DFT results

Sc2CrH6 [Fm-3m], (111) surface, 3.7 Å film by HISS => calculated min. direct gap 1.652 eV
(1 0 0)-oriented Rb2MgCl2Br2 surface [I4/mmm], 7.5 Å thin film by DFT-PBEsol => calculated min. direct gap 3.792 eV